Computed values

Formula, Case, Theory, Remark, Result
otherwise H-covered Si(110), "reaction Ga(CH3)3(g) → Ga(CH3)2* + CH3* (dissociative adsorption) at two top atoms that face each other across a trough (bare Si and bare Si), 1.25 nm² cell", HSE06-D3(BJ)//r2SCAN+rVV10, not checked against measurements, binding energy before reaction (negative if bound) -0.55 eV; product energy referenced to the separated reactants -3.01 eV
amorphous SiO2 terminated with free OH groups at 1.4 per nm², "etch step (*O)3SiF + HF(g) → (*O)2SiF2 + *OH (HF breaking the Si-O back bond, with a neighbouring group of the surface as the proton's relay), Si site, starting coordination 1 F (1.58 Å) + 3 O (1.63, 1.63, 1.65 Å), rupture of the 1.63 Å bond, lateral cell area 1.45 nm²", HSE06-D3(BJ)//r2SCAN+rVV10, "not checked against measurements; one patch of a glass that a learned potential made; one site of one small amorphous model; the surface is metastable, as it has a lower form", binding energy of the reactant to the surface (negative if bound) -0.57 eV; energy change on forming the product from the separated reactants at the most favourable site identified -2.04 eV